DFT-r2SCAN run on monoclinic KTiSe2 (C2/c, No. 15) finished: mean distance from the K site to its 8 nearest neighbours = 3.638 Å